DFT results

When [Ga(C8H4O4)(H2O)4]⁺(aq) (octahedral, singlet, ligand bound by 2 carboxyl O; ligand, in any protonation state: phthalate) is calculated with ωB97M-V/SMD//B3LYP-D4 with no outer waters, the Wiberg bond order from Ga to the ligand's carboxyl O is 0.50, the lowest Wiberg bond order from Ga to water is 0.36 and the highest Wiberg bond order from Ga to water is 0.37.